Computed values

ωB97M-V/C-PCM//B3LYP-D4 predicts that the aqueous cleavage of the Si-N bond of Si(NH2)2F-NHSiH3 (a cluster model of silicon nitride) by HF (4 further explicit waters, etchant at 1 mol/L, associative path) (remark: this method missed its lab check; in ωB97M-V/SMD it lies below a neighboring minimum, so is no barrier from that side) has a TS4 Gibbs energy ΔG referenced to the separate reactants at 25 °C (transfer of hydrogen) of -33.3 kJ/mol.
ωB97M-V/C-PCM//B3LYP-D4 predicts that the aqueous HF + HCl etch step that breaks the Si-O bond of the SiO2 model cluster SiF3-OSi(OH)3 (3 further explicit waters, etchant at 1 mol/L, its parts already together, associative path) (remark: this method missed its lab check) has a G(TS4) − G(separated reactants) for Si-O cleavage at 25 °C of 31.1 kJ/mol and a Gibbs free energy of the product complex relative to the separated reactants at 25 °C of 27.9 kJ/mol.
ωB97M-V/C-PCM//B3LYP-D4 gives the reaction of the SiGe oxide model cluster GeF3-OSiH3 with HF and H3O⁺ in water that breaks the Ge–O bond (3 further explicit waters, etchant at 1 mol/L, its parts already together, associative path) (remark: this method missed its lab check; the vibrations don't confirm a saddle) a G(TS4) − G(separated reactants) for Ge-O cleavage at 25 °C of 23.7 kJ/mol.
LC-ωPBE-D3(BJ)/SMD//B3LYP-D4 predicts that the aqueous cleavage of the Si-N bond of SiF3-N(SiH3)2 (a cluster model of silicon nitride) by HF2⁻ (3 further explicit waters, etchant at 1 mol/L, associative path) (remark: this method missed its lab check) has a G(TS4) − G(separated reactants) for Si-N cleavage at 25 °C of -42.1 kJ/mol and a Gibbs free energy of the product complex relative to the separated reactants at 25 °C of -67.5 kJ/mol.
DLPNO-CCSD(T)/CBS//B3LYP-D4 plus ωB97M-V/SMD solvation gives the aqueous In–P oxidation reaction between H2O2 and the In(OH)2(H2O)–PH2 molecular cluster model of InP (3 further explicit waters, etchant at 1 mol/L, multistep oxidation) (remark: this method missed its lab check; includes the metal's uptake of water; the metal may hold too few waters) a TS4 Gibbs free energy w.r.t. reactants at infinite separation (In–O bond making, 25 °C) of -306.4 kJ/mol, a Gibbs energy of the fourth intermediate relative to the separated reactants (with the bond whole and a new group other than water on the metal after the oxidant has split, 25 °C) of -329.7 kJ/mol, a Gibbs free energy of the fifth transition state (2 H transfers) relative to the separated reactants at 25 °C of -288.9 kJ/mol, a Gibbs energy of the fifth intermediate relative to the separated reactants (with the bond whole and a new group other than water on the metal after the oxidant has split, 25 °C) of -298.1 kJ/mol, a ΔG(isolated reactants → TS6) at 25 °C with the In-P bond breaking in TS6 of -276.9 kJ/mol and a Gibbs free energy of the product complex relative to the separated reactants at 25 °C of -346.1 kJ/mol.
LC-ωPBE-D3(BJ)/SMD//B3LYP-D4 gives the aqueous cleavage of the Si-N bond of Si(OSiH3)(NH2)2-NHSiH3 (a cluster model of silicon oxynitride) by water (helped by H3PO4) (3 further explicit waters, etchant at 1 mol/L, associative path) (remark: this method missed its lab check; in ωB97M-V/SMD it lies below a neighboring minimum, so is no barrier from that side) a TS4 Gibbs energy ΔG referenced to the separate reactants at 25 °C (transfer of hydrogen) of -54.5 kJ/mol.
r²SCAN-D4/SMD//B3LYP-D4 predicts that the aqueous cleavage of the Si-N bond of Si(NHSiH3)2(NH2)-NHSiH3 (a cluster model of silicon nitride) by HF2⁻ (3 further explicit waters, etchant at 1 mol/L, associative path) (remark: this method missed its lab check) has a G(TS4) − G(separated reactants) for Si-N cleavage at 25 °C of 10.7 kJ/mol and a Gibbs free energy of the product complex relative to the separated reactants at 25 °C of -45.9 kJ/mol.
LC-ωPBE-D3(BJ)/SMD//B3LYP-D4 gives the aqueous cleavage of the Si-O bond of SiF3-OSO2OH (a cluster model of SiO2 in sulfuric acid) by acid hydrolysis with H3O⁺ (3 further explicit waters, etchant at 1 mol/L, associative path) (remark: this method missed its lab check; probably too high, as the hydronium must stay beside the bond) a G(TS4) − G(separated reactants) for Si-O cleavage at 25 °C of 12.0 kJ/mol and a Gibbs free energy of the product complex relative to the separated reactants at 25 °C of -4.3 kJ/mol.
r²SCAN-D4/SMD//B3LYP-D4 predicts that the aqueous reaction in which HF breaks the Sn-O bond of the Sn(CH3)(OH)2-OSn(OH)2CH3 cluster (a model for a tin-oxo metal oxide resist) (3 further explicit waters, etchant at 1 mol/L, a path on which the metal first binds the new group) (remark: this method missed its lab check; no saddle was found, so a constrained structure stands in for it; includes the metal's uptake of water; the metal may hold too few waters; forms with a further bridge, which can be much lower, were left out) has a G(TS4) − G(separated reactants) for Sn-O cleavage at 25 °C of -4.5 kJ/mol.
r²SCAN-D4/SMD//B3LYP-D4 predicts that aqueous-phase scission of the silicon–oxygen bond in Si(OH)F2-OSiH3 (a molecular model for SiO2) by the HF2⁻ ion (6 further explicit waters, etchant at 1 mol/L, associative path) (remark: this method missed its lab check) has a G(TS4) − G(separated reactants) for Si-O cleavage at 25 °C of 6.8 kJ/mol and a Gibbs free energy of the product complex relative to the separated reactants at 25 °C of -15.3 kJ/mol.
ωB97M-V/C-PCM//B3LYP-D4 gives rupture of the Si–O linkage of SiF3-OSi(OH)3 (a molecular model of SiO2) in water on attack by HO2⁻ (whose O–O linkage stays intact) (3 further explicit waters, etchant at 1 mol/L, associative path) (remark: this method missed its lab check) a ΔG_TS4 relative to the sum of the isolated reactants (transfer of 2 H, T = 25 °C) of -18.6 kJ/mol, a free energy of the adduct INT4 relative to the isolated reactants at 25 °C of -22.6 kJ/mol, a free energy of intermediate 5 (adduct) at 25 °C with respect to the separated reactants of -41.9 kJ/mol, a ΔG(isolated reactants → TS6) at 25 °C with the Si-O bond breaking in TS6 of -35.3 kJ/mol and a Gibbs free energy of the product complex relative to the separated reactants at 25 °C of -63.0 kJ/mol.
ωB97M-V/SMD//B3LYP-D4 gives the aqueous cleavage of the Si-C bond of Si(OH)3-CH2SiH3 (a cluster model of SiC or SiCO) by acid hydrolysis with H3O⁺ (3 further explicit waters, etchant at 1 mol/L, dissociative path) (remark: this method missed its lab check; no saddle was found, so a constrained structure stands in for it; probably too high, as the hydronium must stay beside the bond) a TS4 Gibbs free energy w.r.t. reactants at infinite separation (Si–O bond making, 25 °C) of 129.1 kJ/mol.